Simulation summary

At the LDA level, Li2Si3Sm2 (space group #63) shows a reflectance at a wavelength of 58.4 nm from time-dependent density functional theory of 0.70 %, a reflectance at a wavelength of 30.4 nm from time-dependent density functional theory of 0.71 %, a TDDFT absorption depth at 58.4 nm of 40.6 nm and a TDDFT absorption depth at 30.4 nm of 35.5 nm.